First-principles data

At the r2SCAN meta-GGA level, YVRh2Sb2 (space group Pmn2_1) shows an electron mass parallel to the a-axis of 1.1 m_e, an electron effective mass along c of 1.2 m_e and a m_e* along b of 13 m_e.
At the r2SCAN meta-GGA level, ScTaO4 (space group P21/c) shows an electron effective mass along c of 0.37 m_e, a m_e* along b of 0.84 m_e and an electron effective mass perpendicular to the bc plane of 6.1 m_e.
At the r2SCAN+U level, CaMnTeO6 (space group P312) shows a conduction-band effective mass parallel to the ab plane of 7.4 m_e and an electron effective mass along c of 6.2 m_e.
At the r2SCAN+rVV10 level, C5H4BrNO3 (space group Pna2_1) shows an electron effective mass along c of 2.3 m_e and an electron mass parallel to the a-axis of 11 m_e.
At the r2SCAN+rVV10 level, RbMnAlTe3 (space group Cmcm) shows an electron mass parallel to the a-axis of 0.15 m_e, an electron effective mass along c of 1.1 m_e and a m_e* along b of 1.7 m_e.
At the r2SCAN meta-GGA level, Na3Y(CO3)3 (space group Ama2) shows a m_e* along b of 0.84 m_e, an electron effective mass along c of 0.91 m_e and an electron mass parallel to the a-axis of 1.3 m_e.
According to r2SCAN meta-GGA, Rb4Hg3F10 (space group I4/mmm) has a conduction-band effective mass parallel to the ab plane of 0.44 m_e and an electron effective mass along c of 1.0 m_e.
According to r2SCAN+rVV10, Ba5Sb3F (space group I4/mcm) has a conduction-band effective mass parallel to the ab plane of 0.31 m_e and an electron effective mass along c of 0.77 m_e.
According to r2SCAN+rVV10, C17H12N2O (space group P-1) has an effective mass m_n* for electrons 6° away from the a axis of 6.8 m_e, an electron effective mass along a direction 9° from [001] of 11 m_e and an effective mass of electrons (3° from the normal to the a–c plane) of 48 m_e.
At the r2SCAN meta-GGA level, AgCd3Hf3F20 (space group P6_3/m) shows an electron effective mass along c of 0.37 m_e.
At the r2SCAN meta-GGA level, CdHfTeO6 (space group P-31c) shows a conduction-band effective mass parallel to the ab plane of 0.36 m_e and an electron effective mass along c of 0.50 m_e.
According to r2SCAN+rVV10, C12H8Cl2N2 (space group P2_1/c) has a m_e* along b of 3.0 m_e.
At the r2SCAN+U level, MoO(PO4) (space group Cc) shows an effective mass m_n* for electrons 23° away from the a axis of 0.97 m_e and an effective electron mass at 23° to the ab-plane normal of 1.2 m_e.
At the r2SCAN+rVV10 level, Hg11Ga4P4Cl16 (space group C2/m) shows an electron mass parallel to the a-axis of 0.56 m_e, a m_e* along b of 0.58 m_e and an electron effective mass perpendicular to the ab plane of 0.65 m_e.
According to r2SCAN+rVV10, TlTcBr6 (space group C2/m) has an effective electron mass at 11° to the [101] direction of 0.32 m_e, an effective electron mass at 10° to the [10−1] direction of 0.68 m_e and a m_e* along b of 3.0 m_e.
At the r2SCAN+rVV10 level, C16H12Cl2N4Zn (space group P-1) shows a m_e* at 14° from b of 1.5 m_e and an electron effective mass at 14° from the normal to the bc plane of 3.8 m_e.
At the r2SCAN+rVV10 level, C12H9Cl2CuN3S (space group Cc) shows an effective electron mass at 12° to the [10−1] direction of 7.2 m_e, a m_e* along b of 8.8 m_e and an effective electron mass at 5° to the [101] direction of 16 m_e.
At the r2SCAN meta-GGA level, defect chalcopyrite ZnGa2S4 (space group I-4) shows a conduction-band effective mass parallel to the ab plane of 0.25 m_e and an electron effective mass along c of 0.29 m_e.
According to r2SCAN meta-GGA, Li3GaAl2O6 (space group C2/m) has an effective electron mass at 2° to the ab-plane normal of 0.81 m_e and an electron effective mass perpendicular to that direction of 0.47 m_e.
At the r2SCAN meta-GGA level, Cs2LiAgF4 (space group I-4) shows a conduction-band effective mass parallel to the ab plane of 0.64 m_e and an electron effective mass along c of 0.56 m_e.
At the r2SCAN meta-GGA level, Cd3SiO5 (space group P4/nmm) shows a conduction-band effective mass parallel to the ab plane of 0.29 m_e and an electron effective mass along c of 0.27 m_e.
According to r2SCAN+U, NiSi(BO3)2 (space group R-3) has a conduction-band effective mass parallel to the ab plane of 7.0 m_e and an electron effective mass along c of 9.2 m_e.
At the r2SCAN meta-GGA level, SrTiIrO6 (space group P312) shows a conduction-band effective mass parallel to the ab plane of 5.2 m_e and an electron effective mass along c of 35 m_e.
According to r2SCAN+rVV10, C13H9NOS (space group P2_1) has a m_e* along b of 8.6 m_e and an electron mass parallel to the a-axis of 12 m_e.
According to r2SCAN meta-GGA, NaAgC2 (space group P4/mmm) has a conduction-band effective mass parallel to the ab plane of 0.45 m_e and an electron effective mass along c of 0.27 m_e.
At the r2SCAN meta-GGA level, GeO (space group P2_12_12_1) shows a m_e* along b of 0.30 m_e, an electron mass parallel to the a-axis of 0.71 m_e and an electron effective mass along c of 1.3 m_e.
According to r2SCAN meta-GGA, NaPbB5O9 (space group P2_1/c) has a m_e* along b of 1.2 m_e, an electron effective mass along a direction 2° from [001] of 1.7 m_e and an electron effective mass at 2° from the normal to the bc plane of 18 m_e.
At the r2SCAN+rVV10 level, K4TiS4 (space group P4_2/nmc) shows a conduction-band effective mass parallel to the ab plane of 7.6 m_e and an electron effective mass along c of 9.0 m_e.
At the r2SCAN meta-GGA level, NaHgF4 (space group C2/m) shows an electron mass parallel to the a-axis of 2.5 m_e and a m_e* along b of 28 m_e.
According to r2SCAN meta-GGA, RbLiU2S5 (space group I4/mcm) has a conduction-band effective mass parallel to the ab plane of 6.7 m_e and an electron effective mass along c of 40 m_e.
At the r2SCAN meta-GGA level, Cs2SrPa2O7 (space group I4/mmm) shows a conduction-band effective mass parallel to the ab plane of 21 m_e and an electron effective mass along c of 47 m_e.
According to r2SCAN+rVV10, Rb2PdI2Br4 (space group I4/mmm) has a conduction-band effective mass parallel to the ab plane of 1.2 m_e and an electron effective mass along c of 0.058 m_e.